Relaxed structures from a DFT study of P at the Σ7 (321)[-111] symmetric tilt grain boundary in fcc Cu

They can include metastable forms and reference structures, such as a clean host or a free molecule. Learned potentials proposed many of the starting structures, and made any amorphous part.

A periodic cell (Cu199P), relaxed in r2SCAN with the first 32 atoms held:
200
Lattice="8.2576 -3.8621 0 8.2576 7.7243 0 0 0 24.3917" pbc="T T T"
Cu 5.228 -0.902 0.662
Cu 3.164 2.96 0.662
Cu 9.357 2.96 0.662
Cu 7.293 6.822 0.662
Cu 3.298 0.558 1.048
Cu 9.491 0.558 1.048
Cu 7.427 4.42 1.048
Cu 13.62 4.42 1.048
Cu 9.492 -2.159 1.667
Cu 7.427 1.703 1.667
Cu 13.621 1.704 1.667
Cu 11.556 5.566 1.667
Cu 7.43 -0.774 1.836
Cu 5.365 3.088 1.836
Cu 11.559 3.088 1.836
Cu 9.494 6.95 1.836
Cu 4.968 -0.919 22.712
Cu 11.162 -0.919 22.712
Cu 9.097 2.943 22.712
Cu 15.29 2.943 22.712
Cu 6.919 -2.384 23.582
Cu 4.854 1.478 23.582
Cu 11.048 1.478 23.582
Cu 8.983 5.34 23.582
Cu 0.879 0.191 23.867
Cu 7.073 0.191 23.867
Cu 5.008 4.053 23.867
Cu 11.202 4.053 23.867
Cu 2.865 -1.233 23.986
Cu 9.059 -1.233 23.986
Cu 6.994 2.629 23.986
Cu 13.188 2.629 23.986
Cu 7.43 -3.18 2.501
Cu 5.365 0.682 2.496
Cu 11.558 0.682 2.498
Cu 9.495 4.543 2.502
Cu 5.383 -1.78 3.008
Cu 3.319 2.081 3.006
Cu 9.513 2.08 3.007
Cu 7.45 5.944 3.007
Cu 3.284 -0.413 3.415
Cu 9.477 -0.415 3.415
Cu 7.415 3.448 3.415
Cu 13.608 3.449 3.417
Cu 7.427 0.916 3.947
Cu 5.363 4.779 3.946
Cu 11.556 4.779 3.947
Cu 1.233 0.917 3.95
Cu 7.436 -1.534 4.381
Cu 5.371 2.327 4.376
Cu 11.564 2.328 4.379
Cu 9.502 6.192 4.384
Cu 5.355 -0.144 4.891
Cu 11.546 -0.146 4.886
Cu 9.484 3.713 4.894
Cu 15.679 3.717 4.893
Cu 3.297 1.226 5.37
Cu 9.487 1.225 5.369
Cu 7.427 5.091 5.367
Cu 13.621 5.092 5.37
Cu 3.295 -1.257 5.816
Cu 9.483 -1.258 5.817
Cu 7.419 2.601 5.814
Cu 13.614 2.604 5.813
Cu 1.236 0.113 6.326
Cu 7.424 0.107 6.318
Cu 5.357 3.968 6.309
Cu 11.553 3.971 6.311
Cu 7.419 -2.359 6.806
Cu 5.352 1.5 6.804
Cu 11.541 1.501 6.793
Cu 9.482 5.362 6.8
Cu 5.361 -0.962 7.269
Cu 3.286 2.889 7.255
Cu 9.481 2.888 7.276
Cu 7.423 6.761 7.265
Cu 7.42 4.254 7.741
Cu 3.302 0.39 7.764
Cu 9.484 0.383 7.763
Cu 13.616 4.256 7.751
Cu 9.474 -2.089 8.205
Cu 7.409 1.759 8.191
Cu 13.61 1.766 8.18
Cu 11.544 5.628 8.184
Cu 7.423 -0.723 8.731
Cu 5.35 3.133 8.704
Cu 11.55 3.133 8.702
Cu 9.489 6.992 8.71
Cu 11.543 0.685 9.205
Cu 9.453 4.556 9.247
Cu 7.39 -3.165 9.25
Cu 5.345 0.706 9.277
Cu 5.362 -1.767 9.602
Cu 3.296 2.093 9.595
Cu 9.493 2.081 9.615
Cu 7.43 5.958 9.6
Cu 3.277 -0.505 10.142
Cu 7.381 3.385 10.095
Cu 13.596 3.357 10.125
Cu 9.465 -0.506 10.19
Cu 1.208 0.899 10.52
Cu 5.329 4.784 10.518
Cu 11.523 4.774 10.509
Cu 7.427 0.937 10.557
Cu 7.47 -1.529 11.367
Cu 5.451 2.404 11.414
Cu 11.664 2.392 11.409
Cu 9.579 6.212 11.392
Cu 5.289 -0.196 11.682
Cu 11.486 -0.167 11.691
P 9.589 1.247 11.744
Cu 9.419 3.625 11.679
Cu 15.616 3.656 11.682
Cu 3.306 1.251 11.787
Cu 7.444 5.074 11.787
Cu 13.599 5.077 11.789
Cu 9.208 -2.939 12.858
Cu 7.088 0.922 12.885
Cu 5.099 4.761 12.87
Cu 11.277 4.765 12.858
Cu 2.892 -0.552 13.233
Cu 9.109 -0.501 13.15
Cu 7.024 3.328 13.291
Cu 13.223 3.3 13.26
Cu 9.112 2.114 13.783
Cu 4.959 -1.704 13.865
Cu 2.892 2.155 13.872
Cu 7.039 6.019 13.862
Cu 7.018 -3.09 14.033
Cu 9.091 4.623 14.042
Cu 11.2 0.747 14.13
Cu 4.941 0.763 14.064
Cu 7.033 -0.684 14.689
Cu 4.965 3.17 14.712
Cu 11.159 3.18 14.703
Cu 9.091 7.048 14.692
Cu 9.065 -2.055 15.178
Cu 7.012 1.779 15.215
Cu 13.214 1.785 15.219
Cu 11.132 5.648 15.203
Cu 2.905 0.413 15.619
Cu 9.106 0.417 15.6
Cu 7.04 4.282 15.63
Cu 13.234 4.282 15.619
Cu 4.963 -0.917 16.147
Cu 9.092 2.933 16.099
Cu 15.287 2.951 16.143
Cu 11.152 -0.924 16.158
Cu 7.019 -2.327 16.574
Cu 4.951 1.53 16.589
Cu 11.146 1.535 16.588
Cu 9.082 5.396 16.574
Cu 7.034 0.141 17.088
Cu 0.839 0.155 17.075
Cu 4.968 4.004 17.098
Cu 11.159 4.01 17.086
Cu 2.896 -1.227 17.567
Cu 9.088 -1.226 17.563
Cu 7.028 2.634 17.567
Cu 13.22 2.639 17.572
Cu 2.897 1.255 18.016
Cu 9.091 1.258 18.005
Cu 7.029 5.123 18.013
Cu 13.222 5.121 18.013
Cu 4.959 -0.109 18.516
Cu 11.152 -0.109 18.519
Cu 9.09 3.749 18.494
Cu 15.284 3.756 18.512
Cu 7.031 -1.503 19
Cu 4.966 2.359 19.004
Cu 11.16 2.361 18.998
Cu 9.096 6.224 18.992
Cu 9.091 -2.897 19.461
Cu 7.026 0.965 19.461
Cu 13.22 0.967 19.464
Cu 11.154 4.827 19.461
Cu 7.025 3.475 19.948
Cu 2.895 -0.39 19.954
Cu 9.088 -0.389 19.951
Cu 13.217 3.476 19.954
Cu 4.966 -1.763 20.384
Cu 2.902 2.097 20.386
Cu 9.096 2.098 20.379
Cu 7.032 5.962 20.382
Cu 7.021 -3.134 20.912
Cu 4.956 0.727 20.915
Cu 11.149 0.728 20.913
Cu 9.085 4.587 20.902
Cu 7.047 -0.699 21.446
Cu 4.984 3.163 21.447
Cu 11.175 3.162 21.445
Cu 9.111 7.024 21.444
Cu 9.076 -2.094 21.794
Cu 7.014 1.771 21.793
Cu 13.206 1.769 21.795
Cu 11.14 5.631 21.795
Cu 2.899 0.5 22.329
Cu 9.093 0.5 22.328
Cu 7.03 4.363 22.327
Cu 13.222 4.363 22.33

A periodic cell (Cu199P), relaxed in r2SCAN with the first 32 atoms held:
200
Lattice="8.2576 -3.8621 0 8.2576 7.7243 0 0 0 24.3917" pbc="T T T"
Cu 5.228 -0.902 0.662
Cu 3.164 2.96 0.662
Cu 9.357 2.96 0.662
Cu 7.293 6.822 0.662
Cu 3.298 0.558 1.048
Cu 9.491 0.558 1.048
Cu 7.427 4.42 1.048
Cu 13.62 4.42 1.048
Cu 9.492 -2.159 1.667
Cu 7.427 1.703 1.667
Cu 13.621 1.704 1.667
Cu 11.556 5.566 1.667
Cu 7.43 -0.774 1.836
Cu 5.365 3.088 1.836
Cu 11.559 3.088 1.836
Cu 9.494 6.95 1.836
Cu 4.968 -0.919 22.712
Cu 11.162 -0.919 22.712
Cu 9.097 2.943 22.712
Cu 15.29 2.943 22.712
Cu 6.919 -2.384 23.582
Cu 4.854 1.478 23.582
Cu 11.048 1.478 23.582
Cu 8.983 5.34 23.582
Cu 0.879 0.191 23.867
Cu 7.073 0.191 23.867
Cu 5.008 4.053 23.867
Cu 11.202 4.053 23.867
Cu 2.865 -1.233 23.986
Cu 9.059 -1.233 23.986
Cu 6.994 2.629 23.986
Cu 13.188 2.629 23.986
Cu 7.437 -3.182 2.502
Cu 5.374 0.678 2.501
Cu 11.566 0.679 2.498
Cu 9.501 4.542 2.498
Cu 5.396 -1.784 3.008
Cu 3.332 2.076 3.008
Cu 9.524 2.075 3.006
Cu 7.46 5.94 3.007
Cu 3.302 -0.418 3.418
Cu 9.494 -0.42 3.416
Cu 7.429 3.439 3.418
Cu 13.622 3.443 3.417
Cu 1.254 0.912 3.948
Cu 7.449 0.91 3.95
Cu 5.382 4.771 3.944
Cu 11.574 4.773 3.946
Cu 7.46 -1.537 4.382
Cu 5.396 2.32 4.38
Cu 11.586 2.319 4.377
Cu 9.523 6.185 4.378
Cu 5.386 -0.151 4.895
Cu 11.576 -0.155 4.888
Cu 9.508 3.706 4.885
Cu 15.704 3.713 4.893
Cu 3.33 1.219 5.372
Cu 9.52 1.215 5.368
Cu 7.454 5.077 5.362
Cu 13.651 5.084 5.367
Cu 3.33 -1.267 5.813
Cu 9.522 -1.268 5.814
Cu 7.453 2.586 5.825
Cu 13.647 2.592 5.81
Cu 1.273 0.098 6.317
Cu 7.466 0.1 6.329
Cu 5.394 3.956 6.31
Cu 11.588 3.956 6.308
Cu 7.464 -2.362 6.805
Cu 5.398 1.489 6.81
Cu 11.585 1.487 6.8
Cu 9.523 5.348 6.791
Cu 5.41 -0.974 7.272
Cu 3.337 2.882 7.268
Cu 9.524 2.875 7.259
Cu 7.469 6.74 7.257
Cu 7.464 4.234 7.74
Cu 13.661 4.241 7.736
Cu 3.352 0.376 7.759
Cu 9.538 0.37 7.758
Cu 9.538 -2.109 8.189
Cu 7.463 1.734 8.231
Cu 13.657 1.747 8.177
Cu 11.6 5.616 8.176
Cu 5.408 3.124 8.709
Cu 11.6 3.121 8.703
Cu 9.555 6.975 8.706
Cu 7.488 -0.724 8.75
Cu 7.463 -3.198 9.206
Cu 9.514 4.537 9.217
Cu 5.418 0.679 9.271
Cu 11.581 0.686 9.252
Cu 5.429 -1.79 9.605
Cu 3.369 2.065 9.606
Cu 9.54 2.067 9.596
Cu 7.492 5.931 9.597
Cu 3.36 -0.508 10.145
Cu 7.469 3.362 10.111
Cu 13.673 3.362 10.087
Cu 9.548 -0.522 10.158
Cu 1.281 0.884 10.509
Cu 5.412 4.78 10.519
Cu 11.581 4.781 10.495
Cu 7.51 0.9 10.676
Cu 7.539 -1.612 11.225
Cu 5.481 2.367 11.279
Cu 9.609 6.22 11.321
Cu 11.766 2.425 11.352
Cu 9.483 3.659 11.626
Cu 5.387 -0.219 11.703
Cu 11.604 -0.228 11.664
Cu 15.643 3.631 11.664
Cu 3.361 1.213 11.818
Cu 9.739 1.243 11.796
Cu 7.497 5.07 11.81
Cu 13.644 5.056 11.801
Cu 9.168 -2.915 12.841
Cu 11.251 4.769 12.84
Cu 13.344 0.948 12.866
P 7.025 0.975 12.945
Cu 2.804 -0.566 13.229
Cu 8.897 -0.492 13.159
Cu 6.939 3.273 13.212
Cu 13.168 3.329 13.296
Cu 2.77 2.231 13.824
Cu 9.011 2.16 13.82
Cu 4.87 -1.714 13.861
Cu 6.983 6.033 13.856
Cu 6.967 -3.071 14.016
Cu 4.841 0.802 14.021
Cu 11.097 0.808 14.005
Cu 9.035 4.646 13.997
Cu 6.918 -0.644 14.66
Cu 4.857 3.218 14.701
Cu 11.072 3.191 14.684
Cu 9.024 7.069 14.685
Cu 8.986 -2.038 15.176
Cu 6.927 1.812 15.218
Cu 13.143 1.802 15.215
Cu 11.059 5.658 15.199
Cu 2.843 0.449 15.584
Cu 9.063 0.427 15.608
Cu 6.98 4.294 15.594
Cu 13.165 4.296 15.624
Cu 4.892 -0.895 16.141
Cu 11.092 -0.907 16.141
Cu 9.031 2.959 16.125
Cu 15.226 2.967 16.137
Cu 6.953 -2.298 16.553
Cu 4.89 1.548 16.578
Cu 11.094 1.547 16.573
Cu 9.02 5.413 16.565
Cu 0.787 0.169 17.067
Cu 6.981 0.161 17.078
Cu 4.917 4.021 17.086
Cu 11.104 4.021 17.08
Cu 2.845 -1.208 17.555
Cu 9.038 -1.215 17.558
Cu 6.977 2.651 17.557
Cu 13.17 2.653 17.567
Cu 2.852 1.269 18.006
Cu 9.046 1.272 18.002
Cu 6.983 5.135 18.002
Cu 13.174 5.137 18.01
Cu 4.918 -0.096 18.514
Cu 11.111 -0.098 18.509
Cu 9.047 3.768 18.503
Cu 15.242 3.774 18.498
Cu 6.994 -1.49 18.992
Cu 4.928 2.37 18.997
Cu 11.12 2.371 18.994
Cu 9.057 6.236 18.986
Cu 9.055 -2.888 19.454
Cu 6.992 0.976 19.459
Cu 13.186 0.977 19.456
Cu 11.12 4.84 19.455
Cu 2.863 -0.381 19.948
Cu 9.06 -0.381 19.945
Cu 6.995 3.481 19.942
Cu 13.188 3.483 19.948
Cu 4.94 -1.756 20.383
Cu 2.874 2.103 20.382
Cu 9.069 2.106 20.379
Cu 7.007 5.971 20.374
Cu 6.999 -3.129 20.908
Cu 4.934 0.734 20.913
Cu 11.129 0.732 20.91
Cu 9.064 4.596 20.906
Cu 7.034 -0.694 21.44
Cu 4.968 3.17 21.44
Cu 11.161 3.17 21.439
Cu 9.097 7.031 21.44
Cu 9.062 -2.09 21.793
Cu 6.998 1.773 21.794
Cu 13.192 1.774 21.793
Cu 11.125 5.636 21.794
Cu 2.889 0.502 22.331
Cu 9.084 0.501 22.327
Cu 7.019 4.364 22.324
Cu 13.212 4.365 22.329

A periodic cell (Cu199P), relaxed in r2SCAN with the first 32 atoms held:
200
Lattice="8.2576 -3.8621 0 8.2576 7.7243 0 0 0 24.3917" pbc="T T T"
Cu 5.228 -0.902 0.662
Cu 3.164 2.96 0.662
Cu 9.357 2.96 0.662
Cu 7.293 6.822 0.662
Cu 3.298 0.558 1.048
Cu 9.491 0.558 1.048
Cu 7.427 4.42 1.048
Cu 13.62 4.42 1.048
Cu 9.492 -2.159 1.667
Cu 7.427 1.703 1.667
Cu 13.621 1.704 1.667
Cu 11.556 5.566 1.667
Cu 7.43 -0.774 1.836
Cu 5.365 3.088 1.836
Cu 11.559 3.088 1.836
Cu 9.494 6.95 1.836
Cu 4.968 -0.919 22.712
Cu 11.162 -0.919 22.712
Cu 9.097 2.943 22.712
Cu 15.29 2.943 22.712
Cu 6.919 -2.384 23.582
Cu 4.854 1.478 23.582
Cu 11.048 1.478 23.582
Cu 8.983 5.34 23.582
Cu 0.879 0.191 23.867
Cu 7.073 0.191 23.867
Cu 5.008 4.053 23.867
Cu 11.202 4.053 23.867
Cu 2.865 -1.233 23.986
Cu 9.059 -1.233 23.986
Cu 6.994 2.629 23.986
Cu 13.188 2.629 23.986
Cu 7.431 -3.178 2.499
Cu 5.367 0.683 2.499
Cu 11.559 0.682 2.498
Cu 9.495 4.545 2.501
Cu 5.386 -1.78 3.008
Cu 3.322 2.082 3.008
Cu 9.514 2.08 3.007
Cu 7.45 5.944 3.007
Cu 3.287 -0.413 3.416
Cu 9.481 -0.414 3.416
Cu 7.416 3.448 3.417
Cu 13.609 3.449 3.415
Cu 5.364 4.78 3.946
Cu 11.558 4.779 3.947
Cu 1.236 0.92 3.951
Cu 7.431 0.919 3.951
Cu 7.44 -1.53 4.382
Cu 5.375 2.33 4.378
Cu 11.565 2.329 4.379
Cu 9.503 6.194 4.382
Cu 5.36 -0.14 4.891
Cu 11.551 -0.143 4.889
Cu 9.485 3.716 4.891
Cu 15.68 3.721 4.889
Cu 3.301 1.231 5.369
Cu 9.494 1.228 5.373
Cu 7.428 5.092 5.366
Cu 13.622 5.094 5.368
Cu 3.296 -1.254 5.811
Cu 9.491 -1.252 5.819
Cu 7.426 2.605 5.817
Cu 13.617 2.606 5.809
Cu 1.235 0.117 6.323
Cu 7.432 0.113 6.323
Cu 5.363 3.972 6.312
Cu 11.553 3.972 6.312
Cu 7.424 -2.353 6.803
Cu 5.36 1.507 6.804
Cu 11.548 1.504 6.799
Cu 9.483 5.367 6.8
Cu 5.364 -0.958 7.264
Cu 3.298 2.901 7.263
Cu 9.488 2.892 7.275
Cu 7.425 6.763 7.26
Cu 7.423 4.253 7.748
Cu 13.617 4.256 7.744
Cu 3.3 0.398 7.755
Cu 9.494 0.395 7.773
Cu 9.486 -2.076 8.201
Cu 7.424 1.767 8.199
Cu 13.612 1.766 8.18
Cu 11.548 5.635 8.178
Cu 7.435 -0.718 8.726
Cu 5.365 3.137 8.713
Cu 11.554 3.136 8.706
Cu 9.495 7.006 8.717
Cu 7.4 -3.16 9.233
Cu 11.538 0.699 9.239
Cu 9.463 4.563 9.228
Cu 5.341 0.707 9.255
Cu 5.37 -1.763 9.593
Cu 3.303 2.103 9.601
Cu 9.513 2.082 9.643
Cu 7.438 5.958 9.59
Cu 3.29 -0.488 10.128
Cu 7.42 3.37 10.127
Cu 13.614 3.369 10.111
Cu 9.48 -0.455 10.199
Cu 1.209 0.942 10.515
Cu 7.416 0.933 10.538
Cu 5.356 4.784 10.514
Cu 11.538 4.791 10.499
Cu 7.479 -1.488 11.317
Cu 11.671 2.381 11.338
Cu 5.453 2.382 11.378
Cu 9.59 6.271 11.394
Cu 9.471 3.735 11.616
Cu 5.305 -0.183 11.684
Cu 11.498 -0.184 11.657
Cu 15.602 3.673 11.651
Cu 3.304 1.234 11.791
Cu 7.447 5.106 11.789
Cu 13.622 5.094 11.784
Cu 9.508 1.308 11.921
Cu 11.305 4.805 12.844
Cu 0.958 0.791 12.853
Cu 7.168 0.866 12.883
Cu 5.086 4.754 12.857
Cu 9.067 -0.706 13.093
Cu 7.018 3.293 13.233
Cu 13.204 3.296 13.231
Cu 2.921 -0.548 13.271
Cu 4.972 -1.705 13.868
Cu 2.88 2.153 13.866
P 9.024 2.236 13.909
Cu 7.015 6.019 13.865
Cu 7.018 -3.106 14.03
Cu 4.959 0.779 14.038
Cu 11.1 0.774 13.992
Cu 9.08 4.636 14.012
Cu 7.019 -0.715 14.705
Cu 4.931 3.189 14.698
Cu 11.117 3.17 14.668
Cu 9.086 7.015 14.722
Cu 9.06 -2.089 15.184
Cu 6.989 1.785 15.205
Cu 13.168 1.781 15.195
Cu 11.13 5.632 15.21
Cu 9.1 0.415 15.533
Cu 2.904 0.411 15.623
Cu 7.002 4.301 15.634
Cu 13.212 4.261 15.601
Cu 4.953 -0.921 16.148
Cu 11.138 -0.915 16.143
Cu 9.08 2.935 16.14
Cu 15.273 2.943 16.148
Cu 7.004 -2.342 16.576
Cu 4.948 1.534 16.575
Cu 11.153 1.52 16.595
Cu 9.073 5.385 16.59
Cu 0.833 0.145 17.089
Cu 7.031 0.144 17.077
Cu 4.961 4 17.094
Cu 11.157 3.998 17.087
Cu 9.081 -1.221 17.541
Cu 2.89 -1.227 17.57
Cu 7.019 2.633 17.572
Cu 13.216 2.632 17.567
Cu 9.088 1.249 17.999
Cu 2.896 1.258 18.011
Cu 7.023 5.12 18.023
Cu 13.214 5.116 18.008
Cu 4.958 -0.109 18.511
Cu 11.147 -0.116 18.517
Cu 9.085 3.744 18.506
Cu 15.279 3.752 18.516
Cu 7.028 -1.503 18.99
Cu 4.962 2.356 19.003
Cu 11.154 2.355 19.001
Cu 9.093 6.223 19.002
Cu 9.089 -2.891 19.454
Cu 7.022 0.962 19.462
Cu 13.214 0.961 19.465
Cu 11.151 4.827 19.461
Cu 9.084 -0.392 19.944
Cu 13.212 3.471 19.95
Cu 2.892 -0.39 19.952
Cu 7.02 3.47 19.955
Cu 4.965 -1.766 20.38
Cu 2.899 2.095 20.385
Cu 9.091 2.093 20.382
Cu 7.028 5.958 20.386
Cu 7.019 -3.136 20.906
Cu 4.953 0.724 20.912
Cu 11.147 0.725 20.913
Cu 9.083 4.585 20.905
Cu 7.045 -0.701 21.443
Cu 4.981 3.16 21.449
Cu 11.175 3.161 21.445
Cu 9.11 7.025 21.444
Cu 9.074 -2.093 21.794
Cu 7.01 1.766 21.797
Cu 13.205 1.768 21.795
Cu 11.14 5.631 21.795
Cu 2.899 0.501 22.331
Cu 9.092 0.498 22.327
Cu 7.028 4.362 22.331
Cu 13.222 4.362 22.327

A periodic cell (Cu199P), relaxed in r2SCAN with the first 32 atoms held:
200
Lattice="8.2576 -3.8621 0 8.2576 7.7243 0 0 0 24.3917" pbc="T T T"
Cu 5.228 -0.902 0.662
Cu 3.164 2.96 0.662
Cu 9.357 2.96 0.662
Cu 7.293 6.822 0.662
Cu 3.298 0.558 1.048
Cu 9.491 0.558 1.048
Cu 7.427 4.42 1.048
Cu 13.62 4.42 1.048
Cu 9.492 -2.159 1.667
Cu 7.427 1.703 1.667
Cu 13.621 1.704 1.667
Cu 11.556 5.566 1.667
Cu 7.43 -0.774 1.836
Cu 5.365 3.088 1.836
Cu 11.559 3.088 1.836
Cu 9.494 6.95 1.836
Cu 4.968 -0.919 22.712
Cu 11.162 -0.919 22.712
Cu 9.097 2.943 22.712
Cu 15.29 2.943 22.712
Cu 6.919 -2.384 23.582
Cu 4.854 1.478 23.582
Cu 11.048 1.478 23.582
Cu 8.983 5.34 23.582
Cu 0.879 0.191 23.867
Cu 7.073 0.191 23.867
Cu 5.008 4.053 23.867
Cu 11.202 4.053 23.867
Cu 2.865 -1.233 23.986
Cu 9.059 -1.233 23.986
Cu 6.994 2.629 23.986
Cu 13.188 2.629 23.986
Cu 7.436 -3.185 2.498
Cu 5.371 0.677 2.499
Cu 11.565 0.678 2.498
Cu 9.501 4.539 2.502
Cu 5.392 -1.787 3.007
Cu 3.329 2.074 3.006
Cu 9.523 2.075 3.006
Cu 7.458 5.937 3.006
Cu 3.298 -0.423 3.416
Cu 9.49 -0.422 3.414
Cu 7.428 3.441 3.416
Cu 13.62 3.44 3.416
Cu 1.249 0.906 3.945
Cu 7.442 0.907 3.945
Cu 5.38 4.768 3.946
Cu 11.571 4.767 3.946
Cu 7.453 -1.545 4.376
Cu 5.39 2.316 4.379
Cu 11.585 2.317 4.379
Cu 9.52 6.178 4.378
Cu 5.375 -0.158 4.889
Cu 11.569 -0.158 4.885
Cu 9.508 3.701 4.895
Cu 15.699 3.703 4.888
Cu 3.319 1.21 5.365
Cu 9.514 1.216 5.364
Cu 7.453 5.077 5.369
Cu 13.643 5.073 5.368
Cu 3.32 -1.28 5.812
Cu 9.51 -1.276 5.806
Cu 7.451 2.589 5.811
Cu 13.644 2.589 5.813
Cu 1.261 0.084 6.309
Cu 7.451 0.089 6.31
Cu 11.586 3.95 6.319
Cu 5.392 3.951 6.312
Cu 7.448 -2.382 6.797
Cu 5.386 1.48 6.799
Cu 11.582 1.482 6.794
Cu 9.518 5.338 6.802
Cu 5.39 -0.993 7.262
Cu 3.325 2.87 7.254
Cu 9.525 2.87 7.286
Cu 7.458 6.741 7.267
Cu 3.332 0.357 7.745
Cu 9.524 0.374 7.731
Cu 7.463 4.233 7.748
Cu 13.656 4.23 7.761
Cu 9.516 -2.135 8.172
Cu 7.461 1.746 8.177
Cu 13.651 1.746 8.182
Cu 11.587 5.598 8.193
Cu 7.464 -0.75 8.703
Cu 5.405 3.109 8.707
Cu 11.595 3.106 8.717
Cu 9.532 6.963 8.706
Cu 5.38 0.666 9.234
Cu 11.583 0.667 9.215
Cu 7.445 -3.187 9.258
Cu 9.511 4.521 9.256
Cu 5.416 -1.798 9.609
Cu 3.353 2.045 9.582
Cu 7.479 5.93 9.6
Cu 9.554 2.036 9.659
Cu 3.329 -0.532 10.133
Cu 9.544 -0.526 10.056
Cu 7.462 3.348 10.116
Cu 13.648 3.336 10.15
Cu 1.28 0.875 10.515
Cu 7.455 0.915 10.499
Cu 11.594 4.743 10.527
Cu 5.406 4.761 10.507
Cu 7.582 -1.48 11.32
Cu 11.645 2.324 11.347
Cu 9.613 6.189 11.334
Cu 5.524 2.342 11.365
Cu 11.615 -0.224 11.581
Cu 5.356 -0.219 11.653
Cu 9.45 3.584 11.684
Cu 15.681 3.65 11.677
Cu 3.391 1.211 11.795
Cu 7.488 5.069 11.799
Cu 13.705 5.082 11.817
Cu 9.543 1.059 11.879
Cu 13.333 0.922 12.848
Cu 9.168 -2.834 12.854
Cu 7.17 0.895 12.863
Cu 11.249 4.795 12.851
Cu 2.785 -0.531 13.23
Cu 6.963 3.304 13.243
Cu 13.136 3.303 13.228
P 8.975 -0.555 13.393
Cu 4.885 -1.653 13.843
Cu 2.827 2.242 13.821
Cu 6.97 6.041 13.843
Cu 9.055 2.263 13.852
Cu 6.927 -3.099 14.042
Cu 4.898 0.833 13.975
Cu 11.11 0.838 13.978
Cu 9.044 4.7 14.001
Cu 6.945 -0.658 14.717
Cu 4.902 3.212 14.697
Cu 11.108 3.226 14.708
Cu 9.019 7.091 14.679
Cu 9.015 -2.054 15.236
Cu 6.948 1.819 15.211
Cu 13.145 1.805 15.197
Cu 11.075 5.683 15.2
Cu 2.87 0.454 15.582
Cu 9.064 0.462 15.6
Cu 6.998 4.308 15.6
Cu 13.18 4.313 15.605
Cu 4.914 -0.889 16.139
Cu 9.047 2.977 16.149
Cu 15.234 2.969 16.135
Cu 11.127 -0.89 16.154
Cu 6.967 -2.31 16.591
Cu 4.911 1.553 16.573
Cu 11.104 1.559 16.572
Cu 9.037 5.424 16.569
Cu 0.801 0.167 17.078
Cu 6.994 0.167 17.094
Cu 4.935 4.031 17.086
Cu 11.123 4.04 17.087
Cu 2.861 -1.2 17.559
Cu 9.055 -1.2 17.575
Cu 6.989 2.659 17.565
Cu 13.181 2.662 17.559
Cu 2.864 1.276 18.004
Cu 9.059 1.278 18.005
Cu 6.998 5.143 18.004
Cu 13.187 5.142 18.014
Cu 4.928 -0.091 18.512
Cu 11.124 -0.085 18.517
Cu 9.059 3.776 18.512
Cu 15.25 3.768 18.513
Cu 7.002 -1.487 19.007
Cu 4.937 2.375 18.996
Cu 11.133 2.38 18.994
Cu 9.07 6.241 18.992
Cu 9.064 -2.882 19.46
Cu 7.001 0.981 19.463
Cu 13.195 0.985 19.456
Cu 11.128 4.846 19.46
Cu 2.873 -0.375 19.948
Cu 7.002 3.487 19.946
Cu 9.067 -0.374 19.954
Cu 13.195 3.487 19.951
Cu 4.945 -1.753 20.385
Cu 2.883 2.109 20.38
Cu 9.077 2.109 20.378
Cu 7.013 5.97 20.38
Cu 7.003 -3.127 20.916
Cu 4.939 0.736 20.914
Cu 11.135 0.739 20.914
Cu 9.069 4.599 20.911
Cu 7.037 -0.69 21.446
Cu 4.972 3.173 21.439
Cu 11.165 3.173 21.441
Cu 9.101 7.034 21.442
Cu 9.067 -2.087 21.795
Cu 7.001 1.777 21.795
Cu 13.195 1.777 21.794
Cu 11.129 5.639 21.795
Cu 2.892 0.503 22.329
Cu 9.085 0.504 22.33
Cu 7.021 4.365 22.329
Cu 13.213 4.367 22.332
